Computed values

- TiIr7B [P4/nmm]: DFT (PBE) magnetic moment 0.00 μB per atom